Computed values

## P4/mmm NbIr(101) on Fm-3m LaTe(100)
r²SCAN+rVV10 results
W_sep: 2.36 J m-2
minimum interfacial distance: 2.90 Å
junction contact potential: 1.45 eV

## 4H SiC(0001)B covered by rhombohedral CaSnO3(01-12), coincidence cell 2
r²SCAN+rVV10 with HSE06 band edges results
valence-band offset (CaSnO3 minus SiC): -2.67 eV
conduction-band offset (CaSnO3 minus SiC): -1.01 eV

## cubic AlP(100) on tetragonal HfO2(001)
r²SCAN+rVV10 results
W_sep: 1.06 J m-2
minimum interfacial distance: 1.78 Å
potential step due to the interface dipole: 0.838 eV

## CoCr on amorphous ZrO2
DFT-r2SCAN results
remark: a learned potential made the glass
work function Φ of the detached electrode: 4.16 eV
unrelaxed work of separation: 2.49 J m-2

## Cu3SiTe4 in I-42m
r²SCAN+rVV10 results
enthalpy of formation: -0.12 eV per atom

## trigonal PtSe2(0001) contact on cubic CdTe(110)
r²SCAN+rVV10 with HSE06 band edges results
remark: this method failed a lab check: a barrier's change between two metals on one substrate
E_c − E_F at the interface: 0.627 eV
E_F − E_v at the interface: 0.664 eV

## In0.125Ga0.875P/GaAs0.125P0.875 heterojunction on a (001) GaP substrate
HSE06 + SOC results
conduction-band offset (GaAs0.125P0.875 minus In0.125Ga0.875P): 0.0243 eV
valence-band offset (In0.125Ga0.875P minus GaAs0.125P0.875): -0.0356 eV
computed energy gap of In0.125Ga0.875P: 2.11 eV
computed energy gap of GaAs0.125P0.875: 2.09 eV

## Fm-3m NaCl(100) on F-43m ThNiSn(110)
r²SCAN+rVV10 results
W_sep: 0.516 J m-2
minimum interfacial distance: 2.99 Å
potential step due to the interface dipole: -0.761 eV

## orthorhombic PtSi(011) contact on orthorhombic Ta3N5(001)
r²SCAN+rVV10 with HSE06 band edges results
remark: this method failed a lab check: a barrier's change between two metals on one substrate
E_c − E_F at the interface: 0.0795 eV
E_F − E_v at the interface: 2.16 eV

## hexagonal PbI2(0001) [4H polytype] on hexagonal MoTe2(0001)
r²SCAN+rVV10 results
W_sep: 0.205 J m-2
minimum interfacial distance: 3.88 Å
potential step due to the interface dipole: -0.0349 eV

## hexagonal BN(0001) covered by tetragonal TeO2(101)
r²SCAN+rVV10 with HSE06 band edges results
valence-band offset (TeO2 minus BN): -0.185 eV
conduction-band offset (TeO2 minus BN): -1.58 eV

## cubic LaBi(100) contact on cubic ZnSe(110)
r²SCAN+rVV10 with HSE06 band edges results
remark: this method failed a lab check: a barrier's change between two metals on one substrate
E_c − E_F at the interface: 0.729 eV
E_F − E_v at the interface: 1.61 eV

## Ge7Sn in P-43m
DFT-r2SCAN results
enthalpy of formation: 0.04 eV per atom

## amorphous Mg0.5Y0.5O1.07N0.12 on 4H-SiC
dielectric-dependent PBE0 results
remark: a learned potential made the glass
computed dielectric film band gap (E_g): 4.39 eV

## monoclinic Lu2Si2O7(110) covered by hexagonal MoS2(0001)
r²SCAN+rVV10 with HSE06 band edges results
valence-band offset (MoS2 minus Lu2Si2O7): 2.47 eV
conduction-band offset (MoS2 minus Lu2Si2O7): -2.81 eV

## Fm-3m Al(110) on P42/nmc Zn3P2(100), fit 2
r²SCAN+rVV10 results
remark: this method failed a lab check: work of separation
W_sep: 1.31 J m-2

## monoclinic La2SiO5(010) on orthorhombic PtF4(010)
r²SCAN+rVV10 results
W_sep: 1.08 J m-2
minimum interfacial distance: 1.95 Å
potential step due to the interface dipole: -4.12 eV

## cubic NaCl(100) covered by cubic IrP3(100)
r²SCAN+rVV10 with HSE06 band edges results
valence-band offset (IrP3 minus NaCl): 2.70 eV
conduction-band offset (IrP3 minus NaCl): -3.29 eV

## hexagonal GaN(10-10) covered by monoclinic HgCdO2(100)
r²SCAN+rVV10 with HSE06 band edges results
valence-band offset (HgCdO2 minus GaN): 0.491 eV
conduction-band offset (HgCdO2 minus GaN): -0.858 eV

## cubic AlSb(111)B covered by rhombohedral Bi2Te3(0001)
r²SCAN+rVV10 with HSE06 band edges results
valence-band offset (Bi2Te3 minus AlSb): 0.0300 eV
conduction-band offset (Bi2Te3 minus AlSb): -1.26 eV

## interface between a-Si0.7Ta0.3O1.84N0.2 and 4H-SiC
dielectric-dependent PBE0 results
remark: a learned potential made the glass
computed dielectric film band gap (E_g): 6.57 eV

## rhombohedral RbHoSe2(10-14) on orthorhombic ZrO2(210)
r²SCAN+rVV10 results
W_sep: 1.06 J m-2
minimum interfacial distance: 2.17 Å
potential step due to the interface dipole: -0.137 eV

## Rh(111) in contact with GeO2(101) (rutile type)
r²SCAN+rVV10 with HSE06 band edges results
E_c − E_F at the interface: 1.09 eV

## Im-3m W(110) on Imma Ca3GeO(110)
r²SCAN+rVV10 with HSE06 band edges results
remark: this method failed a lab check: a barrier's change between two metals on one substrate
E_c − E_F at the interface: 0.111 eV
E_F − E_v at the interface: 0.499 eV

## O7Rb2Se2 in C2/c, (110)-oriented surface
DFT-r2SCAN results
surface formation energy: 0.21 J m-2

## orthorhombic ZnGeN2(010) on orthorhombic Sr2Si(001)
r²SCAN+rVV10 results
W_sep: 1.93 J m-2
minimum interfacial distance: 1.77 Å
potential step due to the interface dipole: 2.28 eV

## Zn(0001) in contact with rock salt-type KBr(110)
r²SCAN+rVV10 with HSE06 band edges results
E_c − E_F at the interface: 2.43 eV

## orthorhombic AlTaO4(010) on rhombohedral TeO3(10-11)
r²SCAN+rVV10 results
W_sep: 2.34 J m-2
minimum interfacial distance: 1.79 Å
potential step due to the interface dipole: -2.78 eV

## cubic RuAl(110) contact on orthorhombic SiB3(100), coincidence cell 2
r²SCAN+rVV10 with HSE06 band edges results
remark: this method failed a lab check: a barrier's change between two metals on one substrate
E_c − E_F at the interface: 0.812 eV
E_F − E_v at the interface: 1.38 eV

## Pm-3m CsPbBr3(100) on Pm-3m BaSnO3(100)
r²SCAN+rVV10 results
W_sep: 1.26 J m-2
minimum interfacial distance: 2.67 Å
potential step due to the interface dipole: 0.991 eV

## P42/nmc ZrO2(001) on C2/c BiVO4(010)
r²SCAN+rVV10 results
W_sep: 2.09 J m-2
minimum interfacial distance: 2.30 Å
potential step due to the interface dipole: -0.101 eV

## Cmce Ga(001) on P4/mbm Hf3Si2(100)
r²SCAN+rVV10 results
W_sep: 3.27 J m-2
minimum interfacial distance: 2.48 Å
junction contact potential: 0.842 eV